Task: estimate the r2SCAN result for ThCr2Si2-type SrCo2Si2 in I4/mmm.
Answer: mean linear thermal expansion (100 K) 5.9 ppm/K, mean linear thermal expansion (200 K) 8.8 ppm/K, mean linear thermal expansion (300 K) 9.8 ppm/K, mean linear thermal expansion (400 K) 10.2 ppm/K, mean linear thermal expansion (500 K) 10.4 ppm/K and mean linear thermal expansion (700 K) 10.6 ppm/K